DFT results

ωB97M-V/SMD//B3LYP-D4 with no outer waters predicts that aqueous-phase [Ge(C6H4NO2)(OH)3(H2O)] (distorted octahedral, singlet, ligand bound by 1 carboxyl O and 1 ring N; ligand, in any protonation state: picolinate) has a Ge IAO atomic charge of 1.67 e, an intrinsic atomic orbital charge on the picolinate ligand of -0.32 e, an average IAO charge per hydroxide ligand of -0.50 e, an IAO charge on the water ligand of 0.15 e and an IAO partial charge of the most positively charged hydrogen atom of 0.430 e.